According to vdW-DF-cx, ordered Hf0.25Ti0.25Zr0.5O2 (P-42m, #111) (remark: doubtful: it includes the strain energy of another functional's geometry) has an energy relative to the composition-weighted average of HfZrO4 and TiZrO4 in their Pban forms of -9.796 meV/atom.